(101)-oriented alpha-cristobalite SiO₂ with a silanol number of 4.9 OH/nm2 (all single silanols), reaction O-GaEt2* + O → O-GaEt(CH2CH2)* + OH (hydrogen abstraction by a radical; following O-H* + GaEt3 → O-GaEt2* + C2H6; the grafted Ga is bonded to one O and one OH of the surface), 1.63 nm² cell; HSE06-D3(BJ)//r2SCAN+rVV10; calculated gap of the thin slab with its surface states (before the step): 5.45 eV; highest occupied level of the slab (before the step, relative to vacuum): -6.72 eV; lowest unoccupied level of the slab (before the step, relative to vacuum): -1.28 eV; calculated gap of the thin slab with its surface states (after the step, with any gaseous product gone): 2.91 eV; highest occupied level of the slab (after the step, with any gaseous product gone, relative to vacuum): -4.70 eV; lowest unoccupied level of the slab (after the step, with any gaseous product gone, relative to vacuum): -1.80 eV
a-In-Ga-O (cation ratio In:Ga = 1:2), O atom (neighbours Ga at 1.88 Å (which has 5 O), In at 2.11 Å (6 O), In at 2.14 Å (6 O), In at 2.43 Å (6 O)), defect-free, quenched sample 4; DFT (r2SCAN) (remark: not checked against measurements; a learned potential made the glass); initial-state O 1s binding-energy shift (relative to its element's mean in the defect-free film): 0.02 eV
amorphous phase of In-Ga-Zn-O with 3:1:1 cation stoichiometry, O atom (bonded to 4 In; 3.78 Å from the defect) at an O vacancy with one H 2.9 Å away (charge -1; as H on metal; the missing O was bonded to 2 In, 1 Ga and 1 Zn; the metals nearest to the vacant site are In at 1.4 Å, Ga at 1.7 Å, In at 2.5 Å, Zn at 2.5 Å and In at 3.6 Å); DFT (r2SCAN) (remark: not checked against measurements; a learned potential made the glass; metals trap two of the electrons, and in HSE06 such forms are almost never as stable as charge +1; without the cell's charged background, about 0.2 eV higher per unit of positive charge; with the core hole its sign may differ); initial-state O 1s binding-energy shift (relative to its element's mean in the defect-free film): 0.14 eV; initial-state O 1s binding-energy shift (relative to the same atom without the defect): 0.29 eV
half-monolayer O on Mo(110), (2×1) structure with O in threefold-coordinated hollow sites, one impact of a neutral 50 eV Ar atom, incident at 30° from the normal, on a line that passes 0.18 Å from Mo at the top and 1.82 Å from O 1.1 Å above the top, slab at 0 K, at the moment of the greatest force on the projectile; PBEsol on r2SCAN geometries (remark: not checked against measurements; one trajectory, not a mean); potential energy (relative to the slab at rest and the projectile far away): 34.85 eV
SiO₂/Si(111) interface, Si atom (bonded to 4 O at 1.59 to 1.65 Å; 4.0 Å from the defect's centre; 2.2 Å into the amorphous SiO2 from the interface) at an O dangling bond (backed by one Si) (charge +1; 4.2 Å into the amorphous SiO2 from the interface) in a stack; r2SCAN ΔSCF on HSE06 geometries (remark: atoms' shifts narrowly missed their lab check; one small model of the interface; atoms move off their sites; the defect has rebonded away from its first site; a final state kept from drawing electrons into an empty level; the frozen core made Si's shifts 12% too large in test molecules; includes this model's interface dipole; not converged with the cell's size); core-level Si 2p binding-energy shift (relative to the mean line inside the Si without the defect): 4.08 eV
m-zirconia, Si_Zr–Ge_Zr, in its lowest form at each charge; DD-r2SCAN (remark: the supercell may bias an open shell's anisotropy; not checked against measurements); slope of the formation energy with tensile biaxial strain in the (001) plane (charge +1, Fermi level at the valence band top): 221 meV/%; slope of the formation energy with tensile strain under uniaxial stress along [100] (charge +1, Fermi level at the valence band top): 28 meV/%
Ti/Ru(0001) (single adatom, 3% biaxial compression); r2SCAN+rVV10; distance to the nearest Ru atom (at the easiest hop's saddle): 2.29 Å; height above the clean surface's outermost atom (at the easiest hop's saddle): 1.86 Å; Bader charge (at the easiest hop's saddle): 1.14 e; magnitude of its Hirshfeld spin moment (at the easiest hop's saddle): 0.00 μB
Sb2Te3, recoiling Te atom, tetradymite structure, bonded to 3 Sb, 140-atom cell at 0 K, at r2SCAN+rVV10's lattice, kicked about 3° off the line of one of its bonds, away from that neighbour, 86° from pointing at a bonded neighbour, 122° from the c axis, on a line that passes 1.2 Å from the Te atom 3.7 Å ahead, one trajectory after a recoil of 11.9 eV; PBEsol on r2SCAN geometries (remark: not checked against measurements); energy stored in the relaxed damage: 2.77 eV